Computed values

We ran BEEF-vdW on rescaled rev-vdW-DF2 geometries on C49-TiSi₂(021), Si termination, with O in a subsurface interstitial site (axes a < c < b, the most weakly bound atom of an adsorbed layer of 4.9 O atoms/nm² (4 per cell), with the others left on the surface, most stable site 2.37 to 4.73 Å deep) (remark: the same calculation in rev-vdW-DF2 missed its lab check on pure metals; the real surface would probably be partly covered by its own adatoms) and found that its relative energy (on-surface oxygen taken as zero) is 3.25 eV.
We ran r2SCAN+rVV10 on rescaled rev-vdW-DF2 geometries on O absorbed interstitially just under the (101̄0) surface of Ru (O coverage 10.1 atoms/nm² (7 per cell), most weakly bound atom at its most stable subsurface site within 2.15 Å of the surface, the rest staying adsorbed) (remark: the same calculation in rev-vdW-DF2 missed its lab check on pure metals) and found that its relative energy (on-surface oxygen taken as zero) is 2.42 eV.
When subsurface interstitial O under the ferromagnetic Ni(111) surface (O coverage 4.2 atoms/nm² (2 per cell), most weakly bound atom at its most stable subsurface site within 2.15 Å of the surface, the rest staying adsorbed) is calculated with RPBE on rescaled rev-vdW-DF2 geometries (remark: the same calculation in rev-vdW-DF2 missed its lab check on pure metals), the relative energy (on-surface oxygen taken as zero) is 2.52 eV.
We ran r2SCAN+rVV10 on rescaled rev-vdW-DF2 geometries on subsurface interstitial O under the Pt(111) surface (the most weakly bound atom of an adsorbed layer of 10.6 O atoms/nm² (5 per cell), with the others left on the surface, most stable site up to 2.15 Å deep) (remark: the same calculation in rev-vdW-DF2 missed its lab check on pure metals; the layer reconstructs the surface, and other reconstructions may be lower) and found that its relative energy (on-surface oxygen taken as zero) is 0.81 eV.
When an interstitial O atom beneath the NiAl(100) surface with Al termination (O coverage 10.6 atoms/nm² (7 per cell), most weakly bound atom at its most stable subsurface site within 2.15 Å of the surface, the rest staying adsorbed) is calculated with rev-vdW-DF2 (remark: this method missed its lab check on pure metals; the layer reconstructs the surface, and other reconstructions may be lower; a whole plane shifted sideways, so it may depend on the slab's size; metastable, as a structure with a displaced host atom lies lower; reference state: metastable, as a structure with a displaced host atom lies lower), the relative energy (on-surface oxygen taken as zero) is 1.39 eV.
When interstitial O in the subsurface of Si/Ti-terminated Ti₅Si₃(0001) (O coverage 10.4 atoms/nm² (5 per cell), most weakly bound atom at its most stable subsurface site within 2.15 Å of the surface, the rest staying adsorbed) is calculated with rev-vdW-DF2 (remark: this method missed its lab check on pure metals; reference state: metastable, as a structure with one of the layer's atoms under the surface lies lower), the relative energy (on-surface oxygen taken as zero) is -1.88 eV.
We ran r2SCAN+rVV10 on rescaled rev-vdW-DF2 geometries on O absorbed interstitially just under the (100) surface of Rh (O coverage 5.2 atoms/nm² (3 per cell), most weakly bound atom at its most stable subsurface site within 2.15 Å of the surface, the rest staying adsorbed) (remark: the same calculation in rev-vdW-DF2 missed its lab check on pure metals) and found that its relative energy (on-surface oxygen taken as zero) is 1.34 eV.